Computed values

r2SCAN+rVV10 run on chalcopyrite CuGaTe2 (I-42d) finished: formation energy from the elements = -0.32 eV atom⁻¹ [expt.: formation enthalpy = -168.2 kJ/mol]
HSE run on BaGeLi2S4 (I-42m) finished: theoretical band-gap energy = 3.22 eV [expt.: band gap = 3.66 eV (tetragonal)]
r2SCAN+U run on Ba2FeO6Ti (P4/mmm) finished: volume = 12.6 Å³ per atom
PBEsol run on Si: the Si(001) surface with 1 As, 2 B and 2 H added, structure c546dc finished: net change in energy since the start = 0.26 eV
RPBE run on CuMgSi (P4/nmm), (0 0 1)-oriented surface finished: DFT-RPBE adsorption energy E_ads of H = -0.19 eV, CH3 adsorption energy (RPBE) = 0.83 eV, energy of adsorption of H minus that of CH3 using the Hammer–Hansen–Nørskov revised PBE (RPBE) functional = -1.02 eV
r2SCAN+rVV10 run on α-Ga2O3 (R-3c) finished: crystal density = 6.50 g/cm³, E_hull (compound itself excluded from the hull) = 7 meV/atom, cohesion energy = 5.06 eV atom⁻¹ [expt.: density = 6.4666 g/cm³ (α, corundum); Ga2O3 (C2/m): cohesive energy = 4.94 eV per atom (heats of formation)]
r2SCAN+rVV10 run on CsCl-type LaIn (Pm-3m) finished: formation energy from the elements = -0.64 eV atom⁻¹
r²SCAN run on BiCsF6Pb (P2_1/m) finished: volume = 19.0 Å³ per atom